{"compound": "SiO2(101) surface (α-cristobalite) bearing 4.9 OH/nm² as single silanols", "system": "reaction O-MoCl4* + HCOOH → O-MoCl3(O2CH)* + HCl (co-reactant's ligand exchange; following O-H* + MoCl5 → O-MoCl4* + HCl; the grafted Mo is bonded to one O of the surface), surface cell area 1.63 nm²", "method": "RPBE//r2SCAN+rVV10", "remark": "r2SCAN+rVV10 missed its lab check on barriers; a lower path may exist", "Ea from the adsorbed state [eV]": 0.91, "relative energy of the transition state (zero = separated reactants) [eV]": 0.79, "barrier for the back reaction of the adsorbed products [eV]": 0.11}
{"compound": "clean Si(111)-2×2 with adatoms", "system": "reaction SiH3CH3(g) → SiH3* + CH3* (dissociative adsorption; SiH3 goes to the Si rest atom and CH3 to the Si adatom) at an adatom and the nearest rest atom (bare Si and bare Si), 1.54 nm² surface cell", "method": "HSE06-D3(BJ)//r2SCAN+rVV10", "remark": "r2SCAN+rVV10 missed its lab check on barriers", "activation energy Ea measured from the adsorbed state [eV]": 1.12, "transition state energy ETS referenced to the non-interacting reactants [eV]": 0.66, "reverse activation energy [eV]": 2.92, "overall kinetic barrier (largest E_later − E_earlier over all pairs of states) [eV]": 1.12}